DFT results

Calculations on YCd₂Al₂ (space group I4/mmm, no. 139) with GAM yield a density of states within about 0.2 eV of the Fermi energy of 0.278 states/eV per atom.
With DFT (r2SCAN), we obtain for IrGe (space group P63/mmc) a density of states within about 0.2 eV of the Fermi energy of 0.343 states/eV per atom, a Fermi-surface average of v_F of 8.781 10⁵ m/s, a polycrystalline shear modulus in the Voigt-Reuss-Hill approximation of 77.22 GPa, an isotropic Young's modulus in the Voigt–Reuss–Hill (VRH) scheme of 205.9 GPa, an energy per atom referenced to the Pnma structure of 57.42 meV/atom and a Poisson's ratio (Voigt–Reuss–Hill average) of 0.333.
With BLYP, we obtain for TaIr₅ (space group C2/m, no. 12) a density of states within about 0.2 eV of the Fermi energy of 0.950 states/eV per atom.
With DFT-LDA, we obtain for luzonite Cu₃AsS₄ (at 4.5 gigapascals) a density of states within about 0.2 eV of the Fermi energy of 0.083 states/eV per atom.
With vdW-DF2, we obtain for ScTiPd₆ (space group P4/mmm, no. 123) (+2% (001) biaxial strain, out-of-plane dimension fixed) (remark: doubtful) a density of states within about 0.2 eV of the Fermi energy of 0.398 states/eV per atom.
With DFT (r2SCAN), we obtain for titanium(III) sulfide (space group R3̄c, no. 167) (cell parameters taken from V₂S₃) a density of states within about 0.2 eV of the Fermi energy of 0.620 states/eV per atom.
With DFT-LDA, we obtain for Ag₃In₂Sn₂ (space group I4mm, no. 107) (+2% (001) biaxial strain, out-of-plane dimension fixed) a density of states within about 0.2 eV of the Fermi energy of 0.330 states/eV per atom.
With optB86b-vdW, we obtain for Nb₂Co₃Al (space group P4/mmm, no. 123) ((110) plane strained biaxially by +1.5%) a density of states within about 0.2 eV of the Fermi energy of 0.891 states/eV per atom.
With hybrid DFT (HSE06), we obtain for AuPbBi (space group P3m1, no. 156) (+2% (0001) biaxial strain, out-of-plane dimension fixed) a density of states within about 0.2 eV of the Fermi energy of 0.329 states/eV per atom and a Fermi-surface average of v_F of 8.964 10⁵ m/s.
With WC, we obtain for BaNiO3-type barium titanium selenide (remark: doubtful) a density of states within about 0.2 eV of the Fermi energy of 0.372 states/eV per atom.
Calculations on TiNi₃ (space group Pmmn, no. 59) with r2SCAN+rVV10 yield a density of states within about 0.2 eV of the Fermi energy of 0.467 states/eV per atom.
Calculations on Hf2Te (space group Cmcm) (on the lattice of Ti2Te) with DFT (r2SCAN) yield a density of states within about 0.2 eV of the Fermi energy of 0.509 states/eV per atom.